Q: What does r²SCAN give for the (010) surface of Ti5CrN6 in C2/m (4.4 Å film) (remark: not the ground state; doubtful)?
A: The work function is 3.54 eV.

Task: estimate the LDA result for a (111)-oriented In₂Mg₆N surface in Fm3̄m (10.2 Å thick layer).
Answer: work function 4.05 eV

Task: estimate the HSE06 result for a thin film exposing the (001) face of ZnZr₂Mg₂ (approximately 10 Å thick, indexed in the ordered unit cell, with In on the outermost Mg sites).
Answer: work function 3.77 eV

Task: estimate the HSE06 result for a (110)-oriented Ag₅La₄Ca surface in P4/mmm (10.5 Å thick layer).
Answer: work function 2.86 eV